Calculated properties

* KBaBiWO$_{6}$(100) surface [#216]: band alignment in G0W0 (on r2SCAN's bands) (remark: about 1.9 eV less on a face of like energy; a learned potential puts a cut that couldn't be used 0.07 J/m² lower; the crystal distorts in a learned potential) ΔE$_{c}$ relative to GaAs (G0W0, most stable surface) 3.10 eV